Calculated properties

Q: What does r²SCAN give for V_O–H complex near the a-HfO2/a-SiO2 interface (5.5 Å from interface 1 on the amorphous HfO2 side) (remark: one site in one model; a metastable level in HSE06; the passivant doesn't stay bonded at the defect; the same calculation in HSE06 missed its lab check)?
A: The trap energy E_T − E_V for the +3/+2 transition, with respect to the a-HfO2 valence band is 3.18 eV and the trap energy E_T − E_V for the +2/+1 transition, with respect to the a-HfO2 valence band is 1.05 eV.

Q: What does r2SCAN+rVV10 give for the band of the N-H stretch of weakly hydrogen-bonded NH bonded to three Ga (one mode per cell) at the reacting site before the step N-H* + SiMe3(NMe2) → N-SiMe3* + HNMe2 on GaN(10-10), with one NH2 on each top Ga and one H on each top N (1.0 nm² cell)?
A: The average bond length for the stretching mode is 1.027 angstrom, the Cartesian force constant of the bonded pair projected onto the bond axis is 37.2 eV/Å² and the H···N H-bond distance is 2.26 angstrom.

Task: estimate the transition-state theory with Eckart tunneling on ωB97M-V//ωB97X-D3(BJ) result for the gas-phase formation of InHF2 and GeH3F from InF3 and GeH4 via ligand exchange (remark: not checked against measurements).
Answer: log10 k at 100 °C (high-pressure limit, k in cm³ molecule⁻¹ s⁻¹) -14.6, log10 k at 200 °C (high-pressure limit, k in cm³ molecule⁻¹ s⁻¹) -14.1, log10 k at 300 °C (high-pressure limit, k in cm³ molecule⁻¹ s⁻¹) -13.8 and log10 k at 400 °C (high-pressure limit, k in cm³ molecule⁻¹ s⁻¹) -13.6

Task: estimate the HSE06 + one-dimensional multiphonon theory result for Nb on Hf's site next to interstitial H in monoclinic HfO2 (space group P21/c) (net spin 0 μB at charge 0 and 1 μB at charge -1) (remark: such values missed their lab check badly, and real capture can be far faster).
Answer: electron capture cross-section σ_n at 300 K via direct multiphonon emission, defect charge q = 0 before capture 1.6e-15 cm², electron capture cross-section σ_n at 150 K via direct multiphonon emission, defect charge q = 0 before capture 1.6e-15 cm², electron capture cross-section σ_n at 450 K via direct multiphonon emission, defect charge q = 0 before capture 1.8e-15 cm², direct multiphonon electron capture coefficient at 300 K for the defect in charge state 0 1.5e-08 cm³/s and activation energy of the electron capture cross-section near 300 K, charge state 0 0.01 eV

Task: estimate the r2SCAN+rVV10 result for the etch step CF4(g) → CF3 (on 1 Ru) + F (on 1 Ru), where the CF3 is held only through its F, with no bond from its C to the surface (CF4 breaking its C-F bond) on adsorbate-free RuO2(110) (surface unit cell of 1.18 nm²) (remark: r2SCAN+rVV10's magnetism here may be an artefact).
Answer: ZPE correction to the activation energy from the adsorbed state -0.07 eV, ΔZPE‡ (separated reactants → TS) -0.04 eV and zero-point energy correction to the pre-reaction adsorption energy 0.03 eV

Q: What does HSE06 give for In_{i} in ZB InP (M_tot = 0 μ_B at q = +3, M_tot = 1 μ_B at q = +2)?
A: The E(3+/2+) - E_VBM is 0.62 eV and the E_CBM - E(3+/2+) is 0.73 eV.

Q: What does transition-state theory on r2SCAN+rVV10 give for the reaction O-H* + O-Ti(OtBu)3* → (O)2Ti(OtBu)2* + tBuOH (later ligand exchange; following O-H* + Ti(OtBu)4 → O-Ti(OtBu)3* + tBuOH; the grafted Ti is bonded to one O and one OH of the surface) on hydroxylated anatase TiO2(001), OH_t density = 4.7 nm⁻² (t = terminal) (surface cell area 1.28 nm²) (remark: this method missed its lab check on barriers; the products lie above the transition state)?
A: The log10 of the rate constant in s⁻¹ at 100 °C is 11.4, the log10 of the rate constant in s⁻¹ at 200 °C is 11.7, the log10 of the rate constant in s⁻¹ at 300 °C is 11.9 and the log10 of the rate constant in s⁻¹ at 400 °C is 12.1.

Q: What does DLPNO-CCSD(T)/CBS//B3LYP-D4 plus ωB97M-V/SMD solvation give for the aqueous cleavage of the Si-N bond of Si(NH2)3-NH2 (a cluster model of silicon nitride) by acid hydrolysis with H3O⁺ (1 further explicit water, etchant at 1 mol/L, associative path) (remark: this method missed its lab check; with so few waters the barrier may be far off; ωB97M-V's Si-N barriers are far below those from measured etch rates)?
A: The Gibbs energy of activation at 25 °C taken as the largest increase from the reactants or any preceding minimum is 37.7 kJ mol⁻¹ and the base-10 logarithm of the per-bond Eyring rate in s⁻¹ at 25 °C and an etchant concentration of 1 mol L⁻¹ is 6.2.

Task: estimate the r2SCAN+rVV10 result for wurtzite GaN with Ca on 16.7% of the cation sites and Si on 16.7% of the cation sites ((0001) film at +2% biaxial strain, one quasi-random Ga32Ca8Si8N48 cell, uniform polarization reversal through the layered hexagonal structure).
Answer: mean displacement of the anion sublattice relative to the cation sublattice 1.172 angstrom and average effective charge carried by an anion during switching -3.08 e

Q: What does harmonic transition-state theory on RPBE//rev-vdW-DF2 give for the reaction AlH3(N(CH3)3)* → AlH3* + N(CH3)3* on Al-terminated RuAl(100) precovered with 5.6 Cl per nm² (1.07 nm² surface supercell) (remark: the search may have missed a lower arrangement of the layer; no saddle, and the path may rise further; may be too fast, as any rise to the separated fragments isn't counted)?
A: The log10 k_f(200 °C) in s⁻¹ is 5.7, the log10 k_f(300 °C) in s⁻¹ is 7.2, the log10 k_f(400 °C) in s⁻¹ is 8.2 and the log10 of the reactive uptake coefficient at 300 °C, excluding site blocking by the layer is 0.0.

Task: estimate the rev-vdW-DF2 result for an ordered monolayer of the carboxylic acid C12H24O3 (R-COOH → RCOO* + ½ H2, R = 11-hydroxyundecyl) on bare (0001)-oriented cobalt surface (5.44 molecules per square nanometre, with 2 in the computational cell) (remark: this kind of calculation missed its lab check).
Answer: monolayer thickness (top atom of the uncoated surface to top atom of the molecules, excluding H) 16.5 angstrom

Task: estimate the r²SCAN result for P_{i} in Mo3Si (space group Pm-3n) (most favorable site, P coordination: 1 Si + 3 Mo, host Si off-lattice) (remark: rough, from a coarse k-mesh).
Answer: defect relaxation volume 20.5 Å3

Task: estimate the r2SCAN+rVV10 result for a short-circuited capacitor of tetragonal P4mm BaTiO3 (001) between a SrO-terminated SrRuO3(001) bottom electrode and a Pt(001) top electrode (17 cation planes with TiO2 terminal layers, cubic perovskite SrRuO3 plus fcc Pt taking the film's in-plane lattice constant, abrupt single-domain, negative polarization bound charge at the top interface) (remark: not checked against measurements; a band edge is near the Fermi level in r2SCAN+rVV10, so carriers may spill into the film).
Answer: out-of-plane polarisation P_⊥ (film-centre structure, zero field) 32.6 μC cm⁻²

Task: estimate the r²SCAN result for the C_i-N_i defect pair in Mo (space group Im-3m) (supercell of 108 sites, d(C–N) = 2.85 Å, 2 host neighbors in common, CN(C–Mo) = 6, CN(N–Mo) = 6).
Answer: relaxation volume change ΔV_rel on pairing -0.8 Å3, maximum host-atom displacement 0.41 angstrom, Bader charge on C -1.47 e, closest C-Mo contact 1.97 angstrom, Bader charge on N -1.49 e and closest N-Mo contact 1.96 angstrom

Q: What does optB88-vdW//rev-vdW-DF2 give for SiH3N(CH3)2 adsorbed on a silicon-terminated C54 TiSi2(111) surface already carrying 4.4 CH3CH(CH3)O per square nanometer (1.36 nm² surface supercell) (remark: the same calculation in rev-vdW-DF2 missed its lab check on clean surfaces; the surface itself rearranges; the layer rearranges into a lower form than its reference; an adsorbed state may be short-lived; it may split as it lands; the search may have missed a lower arrangement of the layer)?
A: The E_ads (negative if bound) is -0.47 eV.

Q: What does optB86b-vdW on r2SCAN geometries give for Si_{i} in W (space group Pm-3n) (remark: not checked against measurements)?
A: The Si defect formation energy (reference: elemental bulk Si) is 5.03 eV.

Task: estimate the ωB97M-V/SMD//B3LYP-D4 with 12 explicit outer waters result for the aqueous equilibrium [Sr(C2H5O7P2)(H2O)7]⁻ ⇌ [Sr(C2H4O7P2)(H2O)5]²⁻ + 2 H2O + H⁺ (ligand, in any protonation state: 1-hydroxyethane-1,1-diphosphonate) (remark: this method missed its lab check; the method's mean absolute error on like measurements is 1.6 log units).
Answer: ionisation constant pKa at 25 °C 3.6 and ΔG°_rxn(25 °C) 20.4 kJ mol⁻¹

Task: estimate the rev-vdW-DF2 result for the reaction Ni(dmap)2* → Ni(dmap)* + dmap* on Ni/Si-terminated NiSi(111) (dmap: 1-dimethylamino-2-propoxide) (remark: this method puts whole depositions too far uphill).
Answer: energy change of the surface reaction, each species adsorbed on its own -1.16 eV

Task: estimate the r²SCAN result for Si diffusion along the Σ11 (332)[1-10] symmetric tilt grain boundary in fcc Al (remark: this method missed its lab check).
Answer: energy of Si in the substitutional position above its ground-state configuration there 0.00 eV, relative energy of the substitutional Si–vacancy pair on Al sites, referenced to the most stable Si state there 0.42 eV and ΔE of the Si interstitial or interstitialcy vs. the most stable Si configuration there 0.19 eV

Task: estimate the PBEsol at r2SCAN's lattice result for the (As_{Ga} + Si_{Ga}) complex in zinc-blende GaAs (Cs-symmetric defect, net charge +1) (remark: the cell may be too small).
Answer: average Si–As bond length (4 bonds of the defect Si, 64-site supercell, single k-point) 2.380 angstrom

Task: estimate the r2SCAN ΔSCF on r2SCAN+rVV10 geometries result for a C atom (in a molecule with no bond to the surface; bonded to O and 2 C; one of 2 alike) of intact adsorbed 2,2,6,6-tetramethyl-3,5-heptanedione (enol) on β-Si3N4 (0001) with surface densities of 6.0 nm⁻² for NH2 and 6.0 nm⁻² for NH (adsorption density 0.67 nm⁻²) (remark: not checked against measurements).
Answer: initial-state part of the C 1s shift (relative to C bonded to O and 2 C in gaseous Hthd, a mean over 2 such atoms) 0.09 eV

Q: What does rev-vdW-DF2 give for an adatom of Sb on free-standing monolayer GaSe (remark: such values missed their lab check)?
A: The E(2+/1+) - E_VBM is -0.65 eV, the E_CBM - E(2+/1+) is 2.51 eV, the ε(+2/+1) − E_vac is -6.66 eV, the E(1+/0) - E_VBM is 0.86 eV, the E_CBM - E(1+/0) is 1.00 eV and the ε(+1/0) − E_vac is -5.16 eV.

Q: What does RPBE on r2SCAN geometries give for an extra Be atom in amorphous Ta39Al14N47 (relaxed from the largest voids, mean over sites) (remark: not checked against measurements; a learned potential made the glass)?
A: The formation energy in the Be-rich limit (bulk Be reference) is 0.45 eV.

Task: estimate the LDA result for an anatase-based superlattice with TiO2 and SnO2 layers parallel to the (001) plane (period of 5 + 1 cation planes, relaxed to zero stress, I-4m2 symmetry, axes a ≤ b referred to the ideal anatase cell) (remark: the same calculation in PBEsol on the r2SCAN+rVV10 structure missed its lab check).
Answer: high-frequency dielectric constant along a 6.37, relative permittivity at optical frequencies for E ∥ b 6.37 and high-frequency dielectric constant along c 5.80